compound & space group & case & theory & remark & result \\
\hline
GeSi3 & P-4m2 & I on Ge's site, an ordered alloy & r2SCAN with HSE06 band edges & a charge may not be stable; this method missed its lab check & (2+/+) thermodynamic transition level above the valence band edge 0.27 eV; (2+/+) thermodynamic transition level below the conduction band edge 0.66 eV \\
Cl solute atom at the [1-10]-axis Σ3 symmetric tilt CSL boundary on the (112) plane of bcc Mo & - & one solute atom per 0.73 nm² & RPBE & only its sign in r2SCAN was checked against measurements & change in ideal work of separation per segregant atom, Rice-Wang thermodynamic model, segregant at its most favourable site on either fracture surface (negative if embrittling) -5.77 eV \\
SrPdTl2 & Cmcm & r2SCAN structure, axes a < c < b & HSE06 + Boltzmann transport with a constant relaxation time & the same calculation in r2SCAN missed its lab check on Hall coefficients for a constant mean free path; a component's sign depends on the scattering that is assumed & ordinary Hall coefficient for B ∥ a and ω_cτ ≪ 1 at 295 K (R_H < 0 for electrons) -1.84 ×10⁻¹⁰ m³/C; ordinary Hall effect (OHE) coefficient in a weak b-axis magnetic field at 295 K (negative for electrons) 1.08 ×10⁻¹⁰ m³/C; ordinary weak-field Hall coefficient at 295 K with the field along the c axis (negative for electron-like carriers) 0.393 ×10⁻¹⁰ m³/C; direction-averaged ordinary low-field Hall coefficient R_H at 295 K (negative for electrons) -0.120 ×10⁻¹⁰ m³/C \\
pristine iridium (111) substrate & - & F atom (in F3S; bonded to S; one of 3 alike) of reacted SF6 (split into F3S (on Ir) and 3 × F (on Ir)), coverage 0.98 per nm² & r2SCAN+rVV10 & other products may be lower & fluorine–sulfur bond length 1.55 angstrom; z − z(top heavy atom of the adsorbate-free surface) 3.1 angstrom \\
Si(OSiH3)3-OSiH3 cluster model of SiO2 at the first transition state of silicon–oxygen bond scission by HF2⁻ in water & - & 3 further explicit waters, etchant at 1 mol/L, associative path; at this point: Si-F forms & ωB97M-V/SMD//B3LYP-D4 & - & Wiberg bond order (WBO) of the silicon–oxygen bond to the leaving group 0.70; net atomic charge of the silicon centre from intrinsic atomic orbitals 1.90 e; IAO charge on the leaving O -1.01 e; Wiberg bond order of the Si–F bond being formed 0.20 \\
pre-reaction complex of the gas-phase ligand exchange CuI + Si2H6 → CuH + SiH3SiH2I & - & singlet & ωB97X-D3(BJ) & - & Si-I bond distance (bond that forms during the reaction) 4.66 angstrom; silicon-iodine bond order from Mayer analysis for the bond that the reaction forms 0.02 \\
clean (111) surface of copper & - & reaction CoCp2 → CoC5H5* + C5H5* (CoCp2 = bis(cyclopentadienyl)cobalt), 0.88 nm² cell, gas at 10 Pa & transition-state theory on optB88-vdW//r2SCAN+rVV10 & r2SCAN+rVV10 missed its lab check on sticking probabilities; a higher saddle may lie on the way; with estimated vibrations & log10(r_net / s⁻¹) per site at 150 °C, competing reactions neglected -7.6; log10(r_net / s⁻¹) per site at 250 °C, competing reactions neglected -6.3; log10(r_net / s⁻¹) per site at 350 °C, competing reactions neglected -5.7; log10(r_net / s⁻¹) per site at 450 °C, competing reactions neglected -6.6 \\
the reaction RuF5* + AlH2* → RuF4* + AlH2F* on Al-terminated RuAl(100) & - & - & rev-vdW-DF2 & - & d_TS(Ru-F), breaking bond 2.78 angstrom; F-Al bond length in the transition state (forming bond) 3.93 angstrom; ν_imag of the transition state (magnitude, slab frozen) 182 cm-1; Bader charge on the adsorbate in the transition state (net) -4.00 e; ZPVE correction to the forward barrier height -0.04 eV \\
diamond cubic Si & Fd-3m, No. 227 & pair made of a substitutional N impurity and a N interstitial defect, charge 0, C2 symmetry, local vibrational mode: the 2nd highest of 4, shared by the defect's N and N & r2SCAN & - & modal KE fraction on the other defect N 0.39; fractional contribution of one of the defect's two nitrogen atoms to the kinetic energy of the mode 0.38; mode KE fraction on one Si (1.77 Å from defect N) 0.15; fraction of the mode's kinetic energy on a Si atom 1.79 Å from the defect's N atom (larger fraction of 2 such atoms) 0.04; lesser of the fractional contributions to the mode kinetic energy from the 2 Si neighbours 1.79 Å away from the N of the defect 0.04; vibration angle from a ⟨110⟩ direction for the other defect N atom 22 degrees \\
a-GaZnO (Ga:Zn = 5:1) & - & Ga atom (neighbours O at 1.83, 1.93 and 2.05 Å; nearest metal Ga at 3.18 Å; 1.82 Å from the defect) with the most spin in its sphere at an O vacancy (charge +1; the missing O was bonded to 3 Ga; nearest metals Ga at 1.8 Å, Ga at 2.1 Å, Ga at 2.6 Å, Ga at 3.1 Å and Ga at 3.1 Å) & HSE06 on r2SCAN geometries & a learned potential made the glass; this form is never the stable one in HSE06 & l = 0 component of the spin population in the atom's PAW augmentation sphere 0.224 electrons; p component of the local spin magnetization in the PAW sphere 0.119 electrons; n_d↑ − n_d↓ in the atom's PAW sphere 0.005 electrons \\
gaseous SiH3(OPh) & - & name: (phenoxy)silane & binary-encounter-Bethe (BEB) theory on Hartree-Fock orbitals with an ωB97M-V threshold & not checked against measurements & total cross section for ionization by electron impact at 10 eV 0.369 Å²; total cross section for ionization by electron impact at 12 eV 1.08 Å²; total cross section for ionization by electron impact at 15 eV 2.57 Å²; total cross section for ionization by electron impact at 20 eV 6.02 Å²; total cross section for ionization by electron impact at 30 eV 11.5 Å²; total cross section for ionization by electron impact at 50 eV 16.2 Å² \\
(101) face of alpha-cristobalite SiO2 carrying 4.9 hydroxyls per square nanometre as single silanols & - & C atom (in C4H10AlO4; bonded to 3 H and C; one of 2 alike) of the adsorbed product of the step O-AlMe(OiPr)* + O3 → O-Al(OiPr)(CH2-OOOH)* (earlier: AlMe2(OiPr) monomer binds at O-H and loses Me as CH4), coverage 0.61 per nm² & HSE06 ΔSCF on r2SCAN+rVV10 geometries & not checked against measurements; the product may have lower forms & C 1s CLS (zero at C attached to 3 H and C in gas-phase Me2AlOiPr) -0.32 eV \\
gas-phase electron-impact dissociative ionization e + HfCl(OH)3 → Hf(OH)3⁺ + Cl + 2e & - & - & B2GP-PLYP-D3(BJ)//ωB97X-D3(BJ) & not checked against measurements & thermodynamic threshold energy at 0 K 11.80 eV \\
gas-phase dissociative electron attachment e⁻ + Nb(NtBu)H3 → Nb(NtBu)H2⁻ + H & - & - & ωB97M-V//ωB97X-D3(BJ) & not checked against measurements & thermodynamic threshold energy at 0 K 1.88 eV \\
Mo2C & Pbcn, No. 60 & H interstitial migration & PBEsol on rescaled r2SCAN geometries & not checked against measurements & classical energy barrier to three-dimensional migration (no ZPE) 1.08 eV; 3D diffusion barrier with r2SCAN zero-point correction 1.15 eV \\
monoclinic HfO2 & P2_1/c, No. 14 & Cu interstitial defect, charge +1 & r2SCAN & such values missed their lab check, which had only other elements; the frozen core may make Hf's shifts 10 to 20% too large & Hf 4f binding energy shift relative to defect-free bulk in the initial-state approximation (single atom 2.6 Å from the defect centre) 0.15 eV; initial-state Hf 4f ΔBE referenced to the defect-free host (1 atom, distance to defect center 2.7 Å, algebraic minimum over 2 nonequivalent sites at that distance) 0.24 eV; initial-state Hf 4f core-level shift (CLS, binding-energy scale) from pristine bulk for one atom in the shell 2.7 Å from the defect center, higher in value of the shell's 2 site classes 0.31 eV; Hf 4f binding energy shift relative to defect-free bulk in the initial-state approximation (single atom 2.8 Å from the defect centre) 0.29 eV; Hf 4f binding energy shift relative to defect-free bulk in the initial-state approximation (single atom 2.9 Å from the defect centre) 0.22 eV; Hf 4f binding energy shift relative to defect-free bulk in the initial-state approximation (single atom 3.2 Å from the defect centre) 0.30 eV \\
amorphous-phase InGaZnO4 & - & O atom (neighbours Ga at 1.86 Å (which has 4 O), In at 2.09 Å (5 O), In at 2.14 Å (6 O)), defect-free, quenched sample 8, 1 eV broadening, energy scale calibrated to ZnO's measured peak & LAK with a full core hole on r2SCAN geometries & not checked against measurements; a learned potential made the glass & absolute height of the 1st of 4 peaks in the oxygen K-edge absorption spectrum 0.75 Mb; O K-edge absorption cross section at the 2nd of 4 peaks 1.10 Mb; O K-edge NEXAFS cross section at the 3rd of 4 maxima 0.53 Mb; O K-edge XAS peak cross-section (peak 4 of 4) 0.38 Mb \\
pre-reaction complex of the gas-phase ligand exchange MoBr4 + AlH(CH3)2 → MoHBr3 + Al(CH3)2Br & - & triplet & PW6B95-D3(BJ)//ωB97X-D3(BJ) & not checked against measurements & enthalpy at 298 K with respect to the infinitely separated reactants -44.8 kJ/mol \\
Ruddlesden-Popper-type Ca3Zr2O7 & - & (001) film at 0% biaxial strain, space group Cmc21, the ideal Ruddlesden-Popper cell's axes a ≤ b & r2SCAN+rVV10 & this method missed its lab check; r2SCAN+rVV10 missed a lab check of how strain shifts anatase's soft mode & soft-mode wavenumber along a 103 cm-1; frequency of the soft mode polarized along b 103 cm-1; wavenumber of the soft transverse optical phonon polarised along c 91 cm-1; relative contribution of the soft mode to the lattice dielectric constant along a 0.11; fraction of the b-axis ionic permittivity due to the soft mode 0.11; fractional soft-mode contribution to ε_ion along c 0.22 \\
a-InGaO (In:Ga = 1:1) & - & O atom (bonded to 1 In and 3 Ga at 1.90 to 2.16 Å), defect-free, quenched sample 3 & LAK on r2SCAN geometries & such values missed their lab check; a learned potential made the glass & C_Q (e²qQ/h) of ¹⁷O 1.98 MHz \\
Ir(110) substrate with a pseudomorphic Zn coating & - & - & PBEsol & the same calculation in r2SCAN+rVV10 missed its lab check on wetting & energy per atom to add ML 1, referenced to strain-free bulk metal (negative if wetting) -1.50 eV; per-atom energy of added monolayer 2 with the unstrained bulk metal as zero 0.09 eV; per-atom energy of added monolayer 3 with the unstrained bulk metal as zero -0.14 eV; surface energy change Δγ at 1 ML, with the film metal referenced to its bulk -2.31 J m⁻²; first-layer binding energy per atom with respect to isolated gas-phase atoms (positive if bound) 3.08 eV; burial energy per atom of the first monolayer, below the substrate's top layer 1.25 eV \\
the aqueous equilibrium [WO3(OH)]⁻ ⇌ [WO4]²⁻ + H⁺ & - & - & r2SCAN-D4/SMD//B3LYP-D4 with 12 explicit outer waters & the same calculation in ωB97M-V/SMD missed its lab check; the method's mean absolute error on like measurements is 2.6 log units & acid dissociation constant (pKa) at 25 °C 2.7 \\
Cu2O(100) with 5.6 bridging OH per nm² (a model of copper's native oxide) & - & reaction O-[C3H9Si]* + MoCl5 → O-MoCl4* + [C3H9Si]Cl at a full inhibitor layer of (dimethylamino)trimethylsilane (bound by SiMe3(NMe2) + H* → SiC3H9* + C2H7N; 2.8 per nm²), less one molecule per cell,, 1.43 nm² cell, gas at 10 Pa & transition-state theory on optB88-vdW//r2SCAN+rVV10 & not checked against measurements; an unconfirmed saddle; other bonds change too; with estimated vibrations & log10(r_net / s⁻¹) per site at 250 °C, competing reactions neglected -7.2; log10(r_net / s⁻¹) per site at 400 °C, competing reactions neglected -2.8; log10(r_net / s⁻¹) per site at 550 °C, competing reactions neglected -1.4 \\
Si–F bond scission via acid hydrolysis with H3O⁺(aq) in the post-halogen-etch silicon model cluster Si(SiH3)3–F & - & 1 further explicit water, etchant at 1 mol/L, direct path with no adduct & B3LYP-D4/C-PCM & this method missed its lab check; rough, as its top isn't a saddle; with so few waters the separated reactants lie too high, so the etchant seems too reactive & Gibbs energy change at 25 °C on going from the structure at the foot of the ωB97M-V barrier to the one at its top 103.1 kJ/mol \\